With r2SCAN+rVV10, we obtain for a Cl monomer on Ag(100) a distance to the nearest Ag atom (at the easiest hop's saddle) of 2.52 Å, a height above the clean surface's outermost atom (at the easiest hop's saddle) of 2.07 Å, a Bader charge (at the easiest hop's saddle) of -0.59 e and a magnitude of its Hirshfeld spin moment (at the easiest hop's saddle) of 0.00 μB.
Calculations on a single Co adatom on a coherently strained Ag bilayer on a substrate of Mo(110) with r2SCAN+rVV10 (remark: a lower site may have been missed; probably depends on the cell's size; the added element's arrangement is assumed) yield a distance to the nearest Ag atom (at the easiest hop's saddle) of 2.52 Å, a height above the clean surface's outermost atom (at the easiest hop's saddle) of 2.00 Å, a Bader charge (at the easiest hop's saddle) of 0.20 e and a magnitude of its Hirshfeld spin moment (at the easiest hop's saddle) of 2.17 μB.